{"formula": "TiCr₂H₆", "sg": "I4/mmm, tetragonal", "xc": "r2SCAN meta-GGA", "mean atomic volume [Å³/atom]": 7.0}